Calculated properties

Tl3Zn (Imm2, No. 44); PBEsol (remark: doubtful: the cell and its end members may not have kept one structure); alloy formation energy referenced to the P63/mmc phases of thallium and zinc: 122.2 meV/atom